Computed values

Q: What does HSE06 at r²SCAN's lattice give for the B-F pair (B<sub>Si</sub>–F<sub>i</sub>) in α-quartz silica (charge -1, C1 symmetry, local vibrational mode: the highest of 4, mainly a stretch of O-B) (remark: its lab check passed, but had no case like this)?
A: The harmonic wavenumber is 1395 cm-1.

Task: estimate the r²SCAN-D4//ωB97X-D3(BJ) result for gaseous TaCl4I (name: tetrachloroiodotantalum) (remark: not checked against measurements).
Answer: vertical ionization energy 9.64 eV, adiabatic ionization energy 9.04 eV and adiabatic electron affinity 2.52 eV

Task: estimate the r²SCAN+rVV10//rev-vdW-DF2 result for the reaction Al(CH3CH(CH2)CH3)(Cp)* → Al(CH3CH(CH2)CH3)* + (Cp)* on Al-terminated θ-CuAl2(001) (remark: this method puts whole depositions too far uphill; a bond is so stretched that an adsorbate may be little more than its pieces).
Answer: reaction energy (each species adsorbed separately) -0.20 eV

Q: What does harmonic transition-state theory on RPBE//rev-vdW-DF2 give for acac(ads) + NH<sub>3</sub>(ads) → Hacac(ads) + NH<sub>2</sub>(ads) on Ni(111) (Hacac: acetylacetone (enol), acac: acetylacetonate)?
A: The log10 of the forward rate constant in s⁻¹ (200 °C, per site at unit coverages) is 2.0, the log10 of the forward rate constant in s⁻¹ (300 °C, per site at unit coverages) is 3.7, the log10 of the forward rate constant in s⁻¹ (400 °C, per site at unit coverages) is 5.0 and the log10 of the backward rate constant in s⁻¹ (300 °C, per site at unit coverages) is 8.6.

Task: estimate the transition-state theory on rev-vdW-DF2//r²SCAN+rVV10 result for the reaction MoCl4* → MoCl3* + Cl* (further dissociation; following MoCl5 → MoCl4* + Cl*; the grafted Mo is bonded to four W of the surface) on clean W(110) (slab model with a 1.13 nm² lateral cell) (remark: not checked against measurements).
Answer: log10 of the rate constant of crossing the barrier in s⁻¹ (100 °C) 11.6, log10 of the rate constant of crossing the barrier in s⁻¹ (200 °C) 11.8, log10 of the rate constant of crossing the barrier in s⁻¹ (300 °C) 11.9 and log10 of the rate constant of crossing the barrier in s⁻¹ (400 °C) 12.0

Q: What does rev-vdW-DF2//r²SCAN+rVV10 give for the reaction Cu(tfac)* → Cu(tfac)(g) (tfac = trifluoroacetylacetonate) at the added Cu atom (originally bonded to 3 Cu) on Cu(111) with a single adatom (periodic surface cell, 1.37 nm² in area) (remark: not checked against measurements)?
A: The desorption energy of the etch product is 2.19 eV.

Task: estimate the PBE0-D3(BJ)/SMD//B3LYP-D4 result for H<sub>3</sub>O⁺-assisted Si–O bond scission by HF in the zirconium silicate cluster Si(OH)<sub>3</sub>-OZr(OH)<sub>3</sub> in water (3 extra explicit H2O, [preassociated etchant] = 1 M, associative mechanism) (remark: this method missed its lab check; includes the metal's uptake of water; the metal may hold too few waters; forms with a further bridge, which can be much lower, were left out).
Answer: Gibbs energy of the reactant complex relative to the separated reactants (25 °C) -67.6 kJ/mol, Gibbs energy of the first transition state relative to the separated reactants (Si-F forms, 25 °C) -23.0 kJ/mol, Gibbs energy of the first intermediate relative to the separated reactants (adduct, 25 °C) -33.8 kJ/mol, Gibbs energy of the second transition state relative to the separated reactants (3 H transfers, 25 °C) -18.2 kJ/mol, Gibbs energy of the second intermediate relative to the separated reactants (adduct, 25 °C) -43.8 kJ/mol and Gibbs energy of the third transition state relative to the separated reactants (Si-O breaks, 25 °C) -19.6 kJ/mol

Q: What does HISS give for a •Si≡O_3 centre near the Si(111)/SiO<sub>2</sub> interface (model 2) (1.2 angstroms inside the SiO<sub>2</sub> (amorphous) from interface 1) (remark: one site in one model; a nearby site is lower; a lower state of another sort isn't counted; the same calculation in HSE06 missed its lab check)?
A: The effective correlation energy U (charge 0) is 1.52 eV.

Q: What does transition-state theory on ωB97M-V//PBE0-D3(BJ) give for the gas-phase reaction TiBr4 + H2S → TiBr3(SH) + HBr (remark: not checked against measurements; the barrier from the reactants' complex may be much higher)?
A: The log10 of the rate per molecule in s⁻¹ under 100 Pa of the co-reactant (200 °C) is -7.2, the log10 of the rate per molecule in s⁻¹ under 100 Pa of the co-reactant (300 °C) is -5.3 and the log10 of the rate per molecule in s⁻¹ under 100 Pa of the co-reactant (400 °C) is -4.0.

Q: What does r²SCAN on r²SCAN+rVV10 geometries give for a free-standing (001) film of 2 cation layers cut from monoclinic (P21/c) Hf0.5Zr0.5O2 (Hf and Zr in alternate planes, bare) (remark: not checked against measurements)?
A: The energy of the crystal that it was cut from relative to the bulk monoclinic (P21/c) phase is 0.3 meV per cation.

Q: What does ωB97M(2) with measured sublimation enthalpies give for the reaction Ru(C2H5)Cp(CO)2(g) → Ru(s) + 3/2 C2H4(g) + 2 C2H2(g) + 2 CO(g) (remark: the same calculation in ωB97M-V missed its lab check)?
A: The reaction enthalpy at 298 K is 6.06 eV.

Task: estimate the HSE06 hybrid DFT result for interstitial platinum within the layer of free-standing single-layer 1T-PtS<sub>2</sub> (remark: a further charge may be stable).
Answer: most stable charge with Fermi level in mid gap 0.00 e, highest stable charge 1 e and lowest stable charge -1 e

Q: What does RPBE ΔSCF on r²SCAN+rVV10 geometries give for an In atom (in CH3In; bonded to C, and to 3 Mo of the surface) of reacted InMe3 (split into CH3In (on Mo) and 2 × CH3 (on Mo)) on Mo(110), with half a layer of O in threefold hollows (2×1) (coverage 0.89 per nm²) (remark: its lab check passed, but had no case like this; its calibration, in a metal, may not carry over; other products may be lower)?
A: The core-level In 3d5/2 binding energy (from the Fermi level, calibrated to one measured line) is 444.55 eV.

Task: estimate the r²SCAN + T-matrix and Boltzmann transport result for a substitutional vanadium impurity at the Ga site in ZnInGaO<sub>4</sub> (indium gallium zinc oxide) (R3m, No. 160) (ordered approximant, net defect charge +2 e, 1×10²⁶ defects/m³, e-ph scattering omitted) (remark: this method missed its lab check on dopants that give free carriers; the defect's scattering is probably a little low; the real, disordered material conducts heat much less well).
Answer: mean phonon-defect scattering rate from the force-constant change alone (0.5 THz) 0.0099 ns⁻¹, mean phonon-defect scattering rate from the force-constant change alone (1 THz) 0.14 ns⁻¹, mean phonon-defect scattering rate from the force-constant change alone (1.5 THz) 0.65 ns⁻¹, mean phonon-defect scattering rate from the force-constant change alone (2 THz) 2.3 ns⁻¹, mean phonon-defect scattering rate from the force-constant change alone (3 THz) 31 ns⁻¹ and mean phonon-defect scattering rate from the force-constant change alone (4 THz) 44 ns⁻¹

Task: estimate the r²SCAN+rVV10 result for magnesium-doped Hf<sub>0.5</sub>Zr<sub>0.5</sub>O<sub>2</sub> in the polar Pca2_1 phase, Mg on 6.25% of cation sites with compensating V_O on 3.12% of O sites ((111) film, equibiaxial strain 0%, one SQS realization, cell contents Hf<sub>15</sub>Zr<sub>15</sub>Mg<sub>2</sub>O<sub>62</sub>).
Answer: density 7.893 g/cm³ and effective polar phonon frequency 300 cm-1

Task: estimate the ωB97M-V/SMD//B3LYP-D4 result for the aqueous cleavage of the Si-C bond of Si(OH)F2-CH3 (a cluster model of a low-k organosilicate) by HF2⁻ (3 further explicit waters, etchant at 1 mol/L, associative path) (remark: this method missed its lab check; B3LYP-D4 and ωB97M-V disagree, so the saddle may be misplaced).
Answer: gas-phase electronic part of the Gibbs energy barrier at 25 °C 22.9 kJ/mol, continuum solvation part of the Gibbs energy barrier at 25 °C 36.0 kJ/mol, zero-point part of the Gibbs energy barrier at 25 °C 7.5 kJ/mol, thermal enthalpy part of the Gibbs energy barrier at 25 °C -1.9 kJ/mol and entropic (-TΔS) part of the Gibbs energy barrier at 25 °C 57.6 kJ/mol